Calculated properties

tetragonal Ru₂Al₃ [I4/mmm, no. 139], Mn diffusing by the vacancy mechanism, on Al's site, paired with a vacancy of Al | RPBE on r2SCAN geometries (remark: not checked against measurements) | E_b(solute–vacancy), with E_b > 0 for attraction: -0.02 eV
wurtzite AlN [P63mc], Ga on Al's site next to Si on Al's site, charge -1, atom: Ga with 4 N at 2.08 to 2.62 Å, part of the defect | r²SCAN | ground-state Bader charge of Ga: 0.56 e
H-covered Ge(100)-(2×1) at 1 ML (one H per dimer atom), reaction Ge-H* + ZrCp(NMe2)3 → Ge-NMe2* + ZrH(C5H5)(NMe2)2 (ligand's swap with surface hydrogen), 1.28 nm² cell | ωB97M-V//r2SCAN+rVV10 (remark: not checked against measurements; a lower path may exist) | energy barrier from a local minimum to a saddle point, largest along the path: 1.10 eV | transition state energy with respect to the isolated reactants: 0.32 eV | reverse reaction barrier, largest minimum-to-saddle-point rise: 0.35 eV | overall energy barrier including desorption (largest rise from any state to a later one): 1.43 eV
InGaZnO₄ quenched into the amorphous state at 3 K ps⁻¹, O atom (neighbours In at 2.18 Å (which has 5 O), In at 2.23 Å (4 O), In at 2.23 Å (5 O), In at 2.25 Å (6 O); 2.77 Å from the defect) at an O vacancy holding one H (charge 0; as H on metal; the missing O was bonded to 2 In and 1 Zn; nearest metals In at 1.9 Å, In at 2.1 Å, Zn at 2.1 Å, Ga at 3.3 Å and Zn at 3.4 Å) | HSE06 on r2SCAN geometries (remark: not checked against measurements; a learned potential made the glass; it may ionize in a larger cell; this form is never the stable one in HSE06) | ¹⁷O isotropic hyperfine coupling constant: -157 MHz | ¹⁷O HFC tensor principal value of least magnitude: -142 MHz | principal value of A(¹⁷O) with the second-largest magnitude: -144 MHz | largest-magnitude ¹⁷O A-tensor principal component: -187 MHz
Sc in place of one N atom 4.3 Å below the TiN(100) surface, Sc relaxes off the site | RPBE on rescaled rev-vdW-DF2 geometries (remark: the same calculation in rev-vdW-DF2 missed its lab check on pure metals) | E_f(Sc_N) with μ_Sc from bulk Sc and μ_N = E(NH₃, g) − 3/2 E(H₂): 9.29 eV
oxygen monovacancy in the near-interface region of nitrogen-incorporated SiO₂ on the 4H-SiC polar faces, 5.6 Å into the amorphous SiO2 from interface 1, the Si face, (0001), of 4H-SiC against nitrided SiO2, total charge 0, reaction: Si-Si + HF → Si-F + H-Si | r²SCAN (remark: one path at one site in one model; may include a change elsewhere in the stack; not checked against measurements) | energy change from the isolated neutral site and gaseous HF to the initial state: -0.37 eV | final-state energy on the reaction path, measured from the unreacted neutral site and isolated HF: -3.03 eV
MoHCp(CO)3 adsorbed on Mo(110) precovered with 11.4 O per nm², 1.75 nm² cell | rev-vdW-DF2 (remark: a bond is so stretched that an adsorbate may be little more than its pieces; it may split as it lands; the layer has a lower arrangement that the search missed) | Bader net charge Q_ads: -1.16 e | work-function difference between the surface with and without the adsorbate: -0.69 eV | highest-frequency harmonic mode of the adsorbate: 3156 cm-1
α-Al2O3 [R-3c], Si on Al's site, net spin 1 μB at charge 0 and 0 μB at charge -1, in a metastable form at charge 0 | HSE06 (remark: it has rearranged away from the named sites; one charge is never the lowest (negative U); such energies were too low in their lab check) | vertical emission energy for recombination of a conduction band electron with the defect in charge state 0: 0.41 eV | vertical photoionisation energy for electron release from charge state -1: 4.36 eV | vertical PL energy, valence band hole captured by the defect at q = -1: 3.75 eV | Franck-Condon photoionization energy for hole release from charge 0: 7.71 eV
bimolecular gas-phase insertion step SiCl₂ + Sn(CH₃)₄ → Sn(SiCl₂CH₃)(CH₃)₃ | ωB97M-V//ωB97X-D3(BJ) | Eckart κ(T) for the highest transition state at T = 100 °C: 1.1 | Eckart κ(T) for the highest transition state at T = 200 °C: 1 | Eckart κ(T) for the highest transition state at T = 300 °C: 1 | Eckart κ(T) for the highest transition state at T = 400 °C: 1
amorphous In-Ga-Zn oxide (In:Ga:Zn = 4:2:3), O atom (bonded to 2 In, 1 Ga and 1 Zn; to 2 In and 1 Ga without the defect; 2.72 Å from the defect) at an O vacancy holding one H (charge -1; as H on metal; the missing O was bonded to 1 In, 1 Ga and 2 Zn; nearest metals Zn at 1.6 Å, Ga at 1.7 Å, Zn at 2.0 Å, In at 2.6 Å and Zn at 3.2 Å) | r²SCAN (remark: not checked against measurements; a learned potential made the glass; it may ionize in a larger cell; metals trap two of the electrons, and in HSE06 such forms are almost never as stable as charge +1; without the cell's charged background, about 0.2 eV higher per unit of positive charge; with the core hole its sign may differ) | initial-state ΔBE(O 1s) vs. the O mean in the defect-free film: -0.12 eV | initial-state O 1s core-level binding energy shift relative to the same atom in the defect-free structure: -0.11 eV
gaseous MoCl6, name: molybdenum hexachloride | binary-encounter-Bethe (BEB) theory on G0W0 levels//ωB97X-D3(BJ) (remark: not checked against measurements) | total ionization cross section at an incident electron energy of 12 eV: 0.452 Å² | total ionization cross section at an incident electron energy of 15 eV: 3.80 Å² | total ionization cross section at an incident electron energy of 20 eV: 10.4 Å² | total ionization cross section at an incident electron energy of 30 eV: 18.6 Å² | total ionization cross section at an incident electron energy of 50 eV: 24.8 Å² | total ionization cross section at an incident electron energy of 70 eV: 25.7 Å²
amorphous In-Zn oxide (In:Zn = 1:3), O atom (neighbours Zn at 1.95 Å (which has 4 O), In at 2.09 Å (5 O), In at 2.16 Å (6 O), In at 2.32 Å (6 O)), defect-free, quenched sample 7, 1 eV broadening, energy scale calibrated to ZnO's measured peak | r2SCAN with half a core hole (remark: not checked against measurements; a learned potential made the glass) | σ_peak (O K-edge absorption, 1st of 3 peaks): 0.87 Mb | oxygen K-edge photoabsorption cross section at peak 2 of 3: 0.82 Mb | O K-edge XANES intensity at the top of peak 3 of 3 (as a cross section): 1.01 Mb
CaF₂(111), reaction CaI* + F* + HI(g) → CaI2* + HF(g) at a top Ca atom (originally bonded to 7 F), 1.52 nm² cell | r2SCAN+rVV10 (remark: not checked against measurements; a state may be metastable) | reaction energy ΔE for taking up the ligand: 0.01 eV
cubic ordered ZnSe₀.₂₅S₀.₇₅ [P-43m, no. 215], Cu in an interstitial position (Cuᵢ), an ordered alloy, in the growth that favours it most, with chemical potentials relative to the elements of 0 eV for Cu | r2SCAN with HSE06 band edges (remark: a lower state may be missing; not checked against measurements) | formation energy (charge +1, Fermi level at VBM): -0.09 eV | formation energy (charge -1, Fermi level at VBM): 5.87 eV | formation energy ΔE_f with the Fermi level at the center of the bandgap: 1.42 eV
GaN (gallium nitride), substitutional Al on the Ga site complexed with substitutional Cd on the Ga site (Al(Ga)–Cd(Ga)), charge 0, spin 1/2, about Cs symmetry, nucleus: Al with 4 N at 1.85 to 1.91 Å, part of the defect, 3.38 Å from the atom with the most spin | HSE06 | quadrupole coupling constant C_Q(²⁷Al): -2.94 MHz | EFG asymmetry parameter η: 0.43 | atomic spin population (Voronoi partitioning): -0.001 electrons
adsorbate-free monoclinic WO₃(001), reaction HfCl4 → HfCl3* + Cl* (dissociative adsorption), 1.08 nm² cell | HSE06-D3(BJ)//r2SCAN+rVV10 (remark: not checked against measurements) | E_ads before reaction (negative = bound): -1.50 eV | reaction energy relative to the separated reactants: -0.87 eV